Computed values

Compound & Case & Functional & Remark & Result \\
\hline
H interstitial adjacent to the In-terminated InAs(001)/HfO$_2$ interface & 1.8 Å into the InAs from interface 1, the upper cation-terminated (001) face of InAs against HfO2, bonded to 1 O at charge +1, bonded to 1 In at charge -1 & DFT-HSE06 & one site in one model; one charge is only metastable; its depth differs with its charge; this method missed its lab check & energy of the +1/0 transition level relative to the valence-band edge of InAs 2.33 eV; depth of the (+1/0) level below the InAs conduction band minimum -2.09 eV; (+1/0) charge transition level above the VBM of amorphous HfO$_2$ 4.81 eV; thermodynamic transition level (+1/0), energy below the conduction band minimum of amorphous HfO$_2$ 0.74 eV; energy of the +1/-1 transition level relative to the valence-band edge of InAs 1.35 eV; depth of the (+1/-1) level below the InAs conduction band minimum -1.11 eV \\
an As vacancy near the interface of Al2O3 on In-terminated InAs(001) & 2.0 Å into the InAs from interface 1, the upper cation-terminated (001) face of InAs against Al2O3 & HISS & one site in one model; one charge is only metastable; includes a wider rearrangement of the stack; the defect moves or rebonds away from this site; the same calculation in HSE06 missed its lab check & energy of the 0/-1 transition level relative to the valence-band edge of InAs 1.39 eV; energy of the -1/-2 transition level relative to the valence-band edge of InAs 1.93 eV; energy of the -1/-3 transition level relative to the valence-band edge of InAs 1.64 eV \\